{"compound": "hydroxylated β-Ga2O3(010) with 5.8 terminal and 5.8 bridging OH/nm²", "system": "reaction OH* + tBuOH → OtBu* + H2O (surface group's replacement), 1.37 nm² cell", "method": "HSE06-D3(BJ)//r²SCAN+rVV10", "remark": "not checked against measurements; the barrier may be largely the molecule's release from another site", "activation barrier (from the adsorbed state) [eV]": 0.83, "transition-state energy (relative to the separated reactants) [eV]": -0.12, "reverse barrier (from the adsorbed products) [eV]": 0.70, "overall barrier (largest rise from any state to a later one, desorption included) [eV]": 0.86}
{"compound": "amorphous phase of GeSe", "system": "reaction Ge-Se + H2O → Ge-OH + H-Se of one molecule with one Ge-Se bond, at the bond with the lowest transition state found", "method": "rev-vdW-DF2 on r²SCAN+rVV10 geometries", "remark": "barely checked against measurements; a learned potential made the glass; probably about 0.2 eV too low, to judge by coupled cluster on molecules", "activation barrier (from the molecule's lowest state beside the bond) [eV]": 0.53}
{"compound": "fluorine-passivated wurtzite ZnO(10-10) with 11.9 fluorine atoms per nm²", "system": "ligand transfer F* + Ga(NMe2)3 → NMe2* + GaF(NMe2)2, which hands NMe2 to a top Zn atom (originally bonded to 4 F and 1 O), 1.34 nm² cell", "method": "RPBE//r²SCAN+rVV10", "remark": "r2SCAN+rVV10 missed its lab check on barriers; a higher saddle may lie on the way; its electronic state is in doubt; the path was followed in a higher electronic state; the surface is metastable, as it has a lower form", "activation barrier (from the start of the path) [eV]": 2.10, "transition-state energy (relative to the separated reactants) [eV]": 2.04, "reverse barrier (from the adsorbed products) [eV]": 1.21}
{"compound": "amorphous phase of SnO2", "system": "reaction Sn-O + NH3 → Sn-NH2 + H-O of one molecule with one Sn-O bond, at one 2.01 Å bond picked for a low transition state, with the attacked Sn bonded to 6 O, and the leaving O to 3 Sn at angles of 132° and 138° to the bond", "method": "r²SCAN on r²SCAN+rVV10 geometries", "remark": "barely checked against measurements; a learned potential made the glass; other bonds change too; probably about 0.2 eV too low, to judge by coupled cluster on molecules; the search is unsure in glasses with a metal; includes the molecule's move from another atom, where it may react more easily; the attacked bond doesn't fully break", "activation barrier (from the molecule's lowest state beside the bond) [eV]": 0.47}
{"compound": "(111) surface of germanium with every outermost atom terminated by a single hydrogen atom", "system": "etch step Cl2(g) → Cl (on a further Ge) + Cl (on a further Ge), with the surface's Ge-Ge and Ge-Ge parted, and Ge-H formed (the first reaction of Cl2 near the Ge-Ge back bond of (*Ge)2GeCl2; once the site has reacted with 1 HCl), 1.25 nm² cell", "method": "HSE06-D3(BJ)//r²SCAN+rVV10", "remark": "r2SCAN+rVV10 missed its lab check on barriers; a lower path may exist; another bond may react more easily; its electronic state is in doubt", "activation barrier (from the adsorbed state) [eV]": 0.92, "transition-state energy (relative to the separated reactants) [eV]": 0.63, "reverse barrier [eV]": 1.48, "overall barrier (largest rise from any state to a later one) [eV]": 0.92}
{"compound": "bare GaP(110)", "system": "etch step *GaF + HF(g) → *GaF-F + H (on 1 P) (HF splitting its H-F bond; once the site has reacted with 1 HF), 1.25 nm² cell", "method": "ωB97M-V//r²SCAN+rVV10", "remark": "not checked against measurements", "activation barrier (from the adsorbed state) [eV]": 1.60, "transition-state energy (relative to the separated reactants) [eV]": 0.61}
{"compound": "bilayer-stepped 4H-SiC(000-1), otherwise H-saturated", "system": "reaction H(g) + CH3* → CH4(g) (abstraction by a radical) at a surface Si atom at a step's edge, a neighbouring Si bears H, 2.62 nm² cell", "method": "RPBE//r²SCAN+rVV10", "remark": "r2SCAN+rVV10 missed its lab check on barriers", "activation barrier (from the adsorbed state) [eV]": 0.61, "transition-state energy (relative to the separated reactants) [eV]": 0.69, "reverse barrier (from the adsorbed products) [eV]": 2.20, "overall barrier (largest rise from any state to a later one, desorption included) [eV]": 0.69}
{"compound": "Ge(001) 2×1 surface without co-adsorbates", "system": "reaction I* + H* → HI(g) (recombinative desorption) at facing atoms of two dimer rows (Ge-I and Sn-H), 2.56 nm² cell", "method": "HSE06-D3(BJ)//r²SCAN+rVV10", "remark": "r2SCAN+rVV10 missed its lab check on barriers; no saddle was found", "activation barrier [eV]": 1.64}
{"compound": "chlorinated α-Al2O3(0001), with 5.1 terminal Cl and 5.1 bridging OH per nm²", "system": "reaction O-H* + Ta(NMe2)5 → O-Ta(NMe2)4* + HNMe2 (first ligand exchange), 1.37 nm² cell", "method": "rev-vdW-DF2//r²SCAN+rVV10", "remark": "r2SCAN+rVV10 missed its lab check on barriers; a higher saddle may lie on the way", "activation barrier (from an intermediate) [eV]": 4.09, "transition-state energy (relative to the separated reactants) [eV]": 1.63, "reverse barrier (from an intermediate) [eV]": 3.16}
{"compound": "amorphous phase of CaMgSi2O6", "system": "reaction Si-O + HF → Si-F + H-O of one molecule with one Si-O bond, mean over 2 typical bonds", "method": "PBE0-D3(BJ) on r²SCAN+rVV10 geometries", "remark": "barely checked against measurements; a learned potential made the glass; probably about 0.2 eV too low, to judge by coupled cluster on molecules; the search is unsure in glasses with a metal; many such bonds gave no path; the molecule may have easier ways to react; includes the molecule's move from another atom, where it may react more easily", "activation barrier (from the molecule's lowest state beside the bond) [eV]": 1.56}
{"compound": "hydroxylated HfO2(-111) of the monoclinic phase, with 2.3 terminal and 2.3 bridging OH groups per nm²", "system": "reaction O-Mg(C5H5)* + H2O → O-Mg(OH)* + CpH (co-reactant's ligand exchange; following O-H* + MgCp2 → O-Mg(C5H5)* + CpH; the grafted Mg is bonded to two O and one OH of the surface), 1.31 nm² cell", "method": "RPBE//r²SCAN+rVV10", "remark": "r2SCAN+rVV10 missed its lab check on barriers; a higher saddle may lie on the way; the barrier may be largely the molecule's release from another site; the saddle covers only a later part of the step", "activation barrier (from the adsorbed state) [eV]": 0.59, "transition-state energy (relative to the separated reactants) [eV]": -0.13, "overall barrier (largest rise from any state to a later one, desorption included) [eV]": 0.59}
{"compound": "low-cristobalite SiO2(101) with 4.9 single silanol groups per square nanometre", "system": "reaction O-Sb(OEt)2* + H2S → O-Sb(OEt)(SH)* + EtOH (co-reactant's ligand exchange; following O-H* + Sb(OEt)3 → O-Sb(OEt)2* + EtOH; the grafted Sb is bonded to one O of the surface), 1.63 nm² cell", "method": "RPBE//r²SCAN+rVV10", "remark": "r2SCAN+rVV10 missed its lab check on barriers", "activation barrier (from the adsorbed state) [eV]": 0.46, "transition-state energy (relative to the separated reactants) [eV]": 0.48, "reverse barrier (from the adsorbed products) [eV]": 0.10, "overall barrier (largest rise from any state to a later one, desorption included) [eV]": 0.48}
{"compound": "NH2/NH-terminated β-Si3N4(0001) (6.0 NH2/nm², 6.0 NH/nm²)", "system": "etch step (*N)2(*NH)Si(OH) + H2O(g) + NH3(g) → (*N)(*NH)Si(OH)2 + *NH + NH3(g) (H2O breaking the Si-N back bond (to *N), with NH3 as the proton's relay), 1.50 nm² cell", "method": "HSE06-D3(BJ)//r²SCAN+rVV10 with a ωB97M-V cluster correction", "remark": "r2SCAN+rVV10 missed its lab check on barriers", "activation barrier (from the adsorbed state) [eV]": 2.42, "transition-state energy (relative to the separated reactants) [eV]": 1.55, "reverse barrier (from the adsorbed products) [eV]": 0.90, "overall barrier (largest rise from any state to a later one, desorption included) [eV]": 2.42}
{"compound": "Si(001)-2×1, otherwise clean", "system": "reaction SnCl3* → SnCl2* + Cl* (decomposition of an adsorbed fragment; the group's Cl moves to a surface Si atom that is three or more bonds from its site, and its Sn atom bonds to a surface Si atom that is three or more bonds from its site) at neighbouring atoms of two dimers in one row (Si-SnCl3 and Si-Cl), 2.36 nm² cell", "method": "r²SCAN+rVV10", "remark": "this method missed its lab check on barriers; a state with two lone dangling bonds may have a lower, spin-polarized form; the surface rearranged as it relaxed", "activation barrier [eV]": 0.58, "reverse barrier [eV]": 0.68}
{"compound": "TiN(111), with a full layer of O in the places of the next N, and H on one O in three", "system": "reaction O-H* + Si2Cl6 → O-Si(SiCl3)Cl2* + HCl (first ligand exchange; SiCl3 = trichlorosilyl), 0.93 nm² cell", "method": "RPBE//r²SCAN+rVV10", "remark": "r2SCAN+rVV10 missed its lab check on barriers", "activation barrier (from the adsorbed state) [eV]": 1.27, "transition-state energy (relative to the separated reactants) [eV]": 1.71, "reverse barrier (from the adsorbed products) [eV]": 0.76, "overall barrier (largest rise from any state to a later one, desorption included) [eV]": 1.71}
{"compound": "unpassivated Pt(111) surface", "system": "reaction Et* + H* → C2H6 (ligand's removal by adsorbed hydrogen; following C2H6 → Et* + H*), 1.07 nm² cell", "method": "rev-vdW-DF2//r²SCAN+rVV10", "remark": "not checked against measurements; its electronic state is in doubt", "activation barrier [eV]": 0.79, "reverse barrier (from the adsorbed products) [eV]": 0.64}
{"compound": "OH/H-terminated GaAs(110) (OH on every top Ga, H on every top As)", "system": "etch step *Ga + *AsH + HF(g) + NH3(g) → *Ga-F + *AsH-H + NH3(g) (HF splitting its H-F bond over Ga and AsH, with NH3 as the proton's relay), 1.35 nm² cell", "method": "rev-vdW-DF2//r²SCAN+rVV10", "remark": "not checked against measurements; the surface is metastable, as it has a lower form", "activation barrier (from an intermediate) [eV]": 1.91, "transition-state energy (relative to the separated reactants) [eV]": 0.37}
{"compound": "bare AlN(000-1)-2×2 surface with Al adatoms", "system": "reaction N2H4(g) → NH2* + NH2* (dissociative adsorption; NH2 goes to the Al adatom and NH2 to the N rest atom) at an adatom and the nearest rest atom (bare Al and bare N), 1.00 nm² cell", "method": "r²SCAN+rVV10", "remark": "this method missed its lab check on barriers", "activation barrier (from the adsorbed state) [eV]": 1.25, "transition-state energy (relative to the separated reactants) [eV]": -0.99, "reverse barrier [eV]": 2.26}
{"compound": "unpassivated Ta(110) surface", "system": "reaction TiCl3* → TiCl2* + Cl* (further dissociation; following TiCl4 → TiCl3* + Cl*; the grafted Ti is bonded to four Ta of the surface), 1.23 nm² cell", "method": "rev-vdW-DF2//r²SCAN+rVV10", "remark": "not checked against measurements; its electronic state is in doubt", "activation barrier (from the start of the path) [eV]": 0.03, "reverse barrier [eV]": -0.03, "overall barrier (largest rise from any state to a later one) [eV]": 0.06}
{"compound": "bare RuO2(110) surface", "system": "reaction NH3 → NH2* + H* (dissociative adsorption), 1.18 nm² cell", "method": "RPBE//r²SCAN+rVV10", "remark": "r2SCAN+rVV10 missed its lab check on barriers; its electronic state is in doubt; r2SCAN+rVV10's magnetism here may be an artefact", "activation barrier (from the adsorbed state) [eV]": 0.64, "transition-state energy (relative to the separated reactants) [eV]": -0.53, "reverse barrier [eV]": 0.05}
{"compound": "(0001) LaF3 surface", "system": "ligand transfer F* + TiCl4 → Cl* + TiFCl3, which hands Cl to a top La atom (originally bonded to 9 F; already with 2 Cl in place of as many F), 1.33 nm² cell", "method": "RPBE//r²SCAN+rVV10", "remark": "r2SCAN+rVV10 missed its lab check on barriers; a higher saddle may lie on the way; other bonds change too", "activation barrier (from the adsorbed state) [eV]": -0.15, "transition-state energy (relative to the separated reactants) [eV]": 0.14, "reverse barrier (from the adsorbed products) [eV]": 0.13, "overall barrier (largest rise from any state to a later one, desorption included) [eV]": 0.29}
{"compound": "amorphous-phase HfF4", "system": "ligand transfer F* + SiHCl(CH3)2 → H* + SiFCl(CH3)2, which hands H to a top Hf atom (originally bonded to 6 F), 1.39 nm² cell", "method": "HSE06-D3(BJ)//r²SCAN+rVV10", "remark": "r2SCAN+rVV10 missed its lab check on barriers; one site of one small amorphous model", "activation barrier (from the adsorbed state) [eV]": 1.21, "transition-state energy (relative to the separated reactants) [eV]": 0.37, "reverse barrier (from the adsorbed products) [eV]": 0.26, "overall barrier (largest rise from any state to a later one, desorption included) [eV]": 1.71}
{"compound": "clean (110)-oriented InAs surface", "system": "reaction AsH2C(CH3)3(g) → AsHC(CH3)3* + H* (dissociative adsorption; AsHC(CH3)3 goes to the In atom and H to the As atom) at two bonded surface atoms (bare In and bare As), 1.57 nm² cell", "method": "r²SCAN+rVV10", "remark": "this method missed its lab check on barriers", "activation barrier (from the adsorbed state) [eV]": 1.23, "transition-state energy (relative to the separated reactants) [eV]": 0.29, "reverse barrier [eV]": 1.08}
{"compound": "amorphous phase of Hf2Si2O5N2", "system": "reaction Si-N + HCl → Si-Cl + H-N of one molecule with one Si-N bond, at one 1.72 Å bond picked as typical, with the attacked Si bonded to 2 O and 2 N, and the leaving N to 3 Si at angles of 109° and 128° to the bond", "method": "rev-vdW-DF2 on r²SCAN+rVV10 geometries", "remark": "barely checked against measurements; a learned potential made the glass; other bonds change too; probably about 0.2 eV too low, to judge by coupled cluster on molecules; the search is unsure in glasses with a metal; includes the molecule's move from another atom, where it may react more easily; the attacked bond doesn't fully break", "activation barrier (from the molecule's lowest state beside the bond) [eV]": 0.17}
{"compound": "F-terminated bixbyite In2O3(111) (3.4 F nm⁻²)", "system": "ligand transfer F* + AlH(CH3)2 → H* + AlF(CH3)2, which hands H to a top In atom (originally bonded to 3 O and 3 F), 1.78 nm² cell", "method": "r²SCAN+rVV10", "remark": "this method missed its lab check on barriers; a higher saddle may lie on the way; a lower path may exist; the barrier may be largely the molecule's release from another site; the reagent may bind far more strongly at the surface's O", "activation barrier (from the adsorbed state) [eV]": 1.25, "overall barrier (largest rise from any state to a later one, desorption included) [eV]": 2.19}
{"compound": "amorphous Si2N2O surface with 1.7 NH2/nm², 3.4 OH/nm² and 3.4 NH/nm²", "system": "etch step (*NH)(*O)SiF2 + HF(g) → (*NH)SiF3 + *OH (HF breaking the Si-O back bond, with a neighbouring group of the surface as the proton's relay; once the site has reacted with 1 HF), at the Si that starts bonded to F at 1.58, F at 1.60, O at 1.62 and N at 1.68 Å, whose 1.62 Å bond breaks, 1.18 nm² cell", "method": "RPBE//r²SCAN+rVV10", "remark": "r2SCAN+rVV10 missed its lab check on barriers; a higher saddle may lie on the way; its edge-sharing tetrahedra may be unusually reactive; one patch of a glass that a learned potential made; one site of one small amorphous model; the surface is metastable, as it has a lower form", "activation barrier (from the adsorbed state) [eV]": 1.36, "transition-state energy (relative to the separated reactants) [eV]": 0.69, "reverse barrier (from an intermediate) [eV]": 0.86}
{"compound": "unpassivated Al(111) surface", "system": "reaction WCl5 → WCl4* + Cl* (dissociative adsorption), 1.10 nm² cell", "method": "RPBE//r²SCAN+rVV10", "remark": "r2SCAN+rVV10 missed its lab check on barriers", "activation barrier (from the adsorbed state) [eV]": 0.09, "transition-state energy (relative to the separated reactants) [eV]": -1.24, "reverse barrier [eV]": 0.39}
{"compound": "bare cubic TaN(100), distorted", "system": "reaction BH3 → BH2* + H* (dissociative adsorption), 1.54 nm² cell", "method": "RPBE//r²SCAN+rVV10", "remark": "r2SCAN+rVV10 missed its lab check on barriers; its electronic state is in doubt; the ideal slab's distortion is peculiar to this cell", "activation barrier (from the adsorbed state) [eV]": 0.76, "transition-state energy (relative to the separated reactants) [eV]": -1.35}
{"compound": "clean (10-10)-oriented InN surface", "system": "reaction N2H4(g) → N2H3* + H* (dissociative adsorption; N2H3 goes to the In atom and H to the N atom) at two bonded surface atoms (bare In and bare N), 1.61 nm² cell", "method": "r²SCAN+rVV10", "remark": "this method missed its lab check on barriers", "activation barrier (from the adsorbed state) [eV]": 0.66, "transition-state energy (relative to the separated reactants) [eV]": -1.26, "reverse barrier [eV]": 1.57}
{"compound": "monolayer WS2 sheet", "system": "etch step O3(g) → O (on 1 S) + O2 (near the surface, with no covalent bond to it) (O3 breaking its O-O bond), 1.39 nm² cell", "method": "r²SCAN+rVV10", "remark": "not checked against measurements; a spin crossing wasn't calculated", "activation barrier (from the adsorbed state) [eV]": 0.68, "transition-state energy (relative to the separated reactants) [eV]": 0.41, "overall barrier (largest rise from any state to a later one) [eV]": 0.68}
{"compound": "diamond(100)-(2×1), with one H on each dimer atom", "system": "etch step (*C)2(*CH)CH + HCl(g) → (*C)2CHCl + *CH2 (HCl breaking the C-C dimer bond), 1.01 nm² cell", "method": "r²SCAN+rVV10", "remark": "this method missed its lab check on barriers; a higher saddle may lie on the way; the saddle covers only a later part of the step", "activation barrier (from the adsorbed state) [eV]": 1.94, "transition-state energy (relative to the separated reactants) [eV]": 1.77, "overall barrier (largest rise from any state to a later one) [eV]": 1.94}
{"compound": "clean (10-10)-oriented GaN with a lone scandium atom in the closest of the like top-layer sites not bonded to the reaction site", "system": "reaction Ga(CH3)3(g) → Ga(CH3)2* + CH3* (dissociative adsorption; Ga(CH3)2 goes to the N atom and CH3 to the Ga atom) at two bonded surface atoms (bare Ga and bare N), 1.32 nm² cell", "method": "ωB97M-V//r²SCAN+rVV10", "remark": "r2SCAN+rVV10 missed its lab check on barriers", "activation barrier (from the adsorbed state) [eV]": 0.09, "transition-state energy (relative to the separated reactants) [eV]": -2.03, "reverse barrier [eV]": 0.63}